rhombohedral Ni3C, -1% (10-10) biaxial strain; PET-OMAD-S (machine-learned potential); lowest zone-center optical phonon frequency (negative if imaginary) 138.5 cm-1